compound & method & remark & result \\
\hline
Ge, doped with 10^20 cm⁻³ Ga, grown at 800 °C & HSE (25% exact exchange in Si, 33% in Ge) defect energies in mass action & - & log10 of the hole concentration in cm⁻³ 20.00; chemical-potential supersaturation -0.428 eV \\
GaAs with Be impurities at 10^19.8 cm⁻³, grown at 800 °C under conditions corresponding to 0.8 on a scale from anion-poor (0) to anion-rich (1) & VASP (PBEsol with hybrid band edges) & - & log10 of the hole concentration in cm⁻³ 19.79; E$_A$ − E$_V$ 0.0202 eV; chemical-potential supersaturation -0.115 eV \\
4H-SiC, doped with 10^19.45 cm⁻³ B, grown at 2200 °C with anion share 1 and 10^−1 bar of hydrogen & HSE06 defect energies in mass action & hydrogen from H2 or its compound with the anion, whichever gives it the lower chemical potential & log10 of the hole concentration in cm⁻³ 18.04; log10 of the number of compensating elementary charges per cm³ 16.61; chemical-potential supersaturation -0.0328 eV \\
GaSb with Be impurities at 10^20.7 cm⁻³, grown at 700 °C under conditions corresponding to 0.79 on a scale from anion-poor (0) to anion-rich (1) & HSE (33% exact exchange) defect energies in mass action & - & log10 of the hole concentration in cm⁻³ 20.60; log10 of the solubility limit in cm⁻³ 20.19; chemical-potential supersaturation 0.310 eV \\